Simulation summary

[r2SCAN+rVV10] monoclinic Ge6H18F2N2Pd in C2/m, no. 12: mean distance from the Ge site to its first shell of neighbours = 1.526 Å
[DFT (PBEsol)] monoclinic Ge2ZrSnO6 in Pm, no. 6: mean distance from the Ge site to its first shell of neighbours = 1.902 Å
[r2SCAN+rVV10] Ge2BiO3 in C2/m: mean distance from the Ge site to its first shell of neighbours = 1.851 Å